Simulation summary

With r²SCAN+rVV10, we obtain for tetrakis(dimethylamido)titanium adsorbed on a full inhibitor layer of acetic acid (bound by AcOH + NH2* → C2H3O2* + NH3; 4.3 per nm²) on amorphous Si3N4 with 4.3×10¹⁴ cm⁻² NH2 and 4.3×10¹⁴ cm⁻² NH (1.16 nm² of surface per supercell) (remark: not checked against measurements; one patch of a glass that a learned potential made; the slab has a lower form) a molecular E_ads, negative for exothermic adsorption of -0.87 eV. Calculations on tricarbonyl(cycloheptatriene)molybdenum adsorbed on a full inhibitor layer of bis(dimethylamino)dimethylsilane (bound by SiMe2(NMe2)2 + H* → SiC4H12N* + C2H7N; 2.1 per nm²) on amorphous SiO2 film surface with an areal OH density of 4.1/nm² (1.45 nm² of surface per supercell) with optB88-vdW//r²SCAN+rVV10 (remark: not checked against measurements; one patch of a glass that a learned potential made; the slab has a lower form) yield a molecular E_ads, negative for exothermic adsorption of -1.09 eV. With RPBE//r²SCAN+rVV10, we obtain for butylamine adsorbed on clean (111) surface of copper (0.88 nm² of surface per supercell) (remark: not checked against measurements) a molecular E_ads, negative for exothermic adsorption of 0.07 eV. With optB88-vdW//r²SCAN+rVV10, we obtain for bis(diethylamino)silane adsorbed on clean (110) surface of molybdenum (1.12 nm² of surface per supercell) (remark: not checked against measurements; crowded by its periodic images) a molecular E_ads, negative for exothermic adsorption of -3.20 eV. With r²SCAN+rVV10, we obtain for tetrakis(tert-butoxo)hafnium adsorbed on a full inhibitor layer of trimethoxy(propyl)silane (bound by Si(nPr)(OMe)3 → SiC6H15O3* + ½ H2; 1.9 per nm²), less one molecule per cell, on clean (0001) surface of ruthenium (1.57 nm² of surface per supercell) (remark: not checked against measurements) a molecular E_ads, negative for exothermic adsorption of -1.26 eV. Calculations on isopropoxodimethylaluminium adsorbed on a full inhibitor layer of bis(dimethylamino)dimethylsilane (bound by SiMe2(NMe2)2 → SiC4H12N* + C2H6N*; 1.3 per nm²) on bare W(110) (1.48 nm² cell) with optB88-vdW//r²SCAN+rVV10 (remark: not checked against measurements) yield a molecular E_ads, negative for exothermic adsorption of -0.69 eV. With ωB97M-V//r²SCAN+rVV10, we obtain for bis(ethylcyclopentadienyl)ruthenium adsorbed on a full inhibitor layer of ethanol (bound by EtOH + OH* → C2H5O* + H2O; 5.4 per nm²) on amorphous Al2O3 with 7.2 OH per nm² (1.11 nm² cell) (remark: not checked against measurements; one patch of a glass that a learned potential made; the slab has a lower form) a molecular E_ads, negative for exothermic adsorption of -0.90 eV. With optB88-vdW//r²SCAN+rVV10, we obtain for tetrakis(dimethylamido)hafnium adsorbed on a full inhibitor layer of acetic acid (bound by AcOH + OH* → C2H3O2* + H2O; 6.7 per nm²) on amorphous HfO2 film surface with an areal OH density of 6.7/nm² (1.19 nm² of surface per supercell) (remark: not checked against measurements; one patch of a glass that a learned potential made) a molecular E_ads, negative for exothermic adsorption of -1.19 eV. Calculations on RuO4 adsorbed on a full inhibitor layer of ethanol (bound by EtOH → C2H5O* + ½ H2; 6.7 per nm²), less one molecule per cell, on clean TiN (100) facet (1.78 nm² of surface per supercell) with r²SCAN+rVV10 (remark: not checked against measurements) yield a molecular E_ads, negative for exothermic adsorption of -6.67 eV. Calculations on tetrakis(dimethylamido)hafnium adsorbed on hydroxylated ZrO2(-111) in the monoclinic phase, with 4.5 bridging OH/nm² (1.33 nm² of surface per supercell) with r²SCAN+rVV10 (remark: not checked against measurements; includes a rearrangement of the surface) yield a molecular E_ads, negative for exothermic adsorption of -2.99 eV.